Within optB88-vdW on rev-vdW-DF2 geometries, an ordered monolayer of the alcohol C10H5F17O (R-OH → RO* + H*, R = 1H,1H,2H,2H-perfluorodecyl, H* on a surface anion) on bare wurtzite ZnO(10-10) (1.99 molecules per nm², 1 per cell) (remark: not checked against measurements) is found to have a reaction energy per molecule relative to the uncoated surface and gas-phase molecules (negative = favorable) of -2.59 eV. Within r2SCAN+rVV10 on rev-vdW-DF2 geometries, an ordered monolayer of the alkyne C20H38 (R-C≡CH → RCC* + ½ H2, R = octadecyl) on (111) face of bare rhodium (coverage 4.02 molecules nm⁻², 1 per surface cell) (remark: not checked against measurements) is found to have a reaction energy per molecule relative to the uncoated surface and gas-phase molecules (negative = favorable) of -3.85 eV and a work function of the surface without the monolayer of 5.24 eV.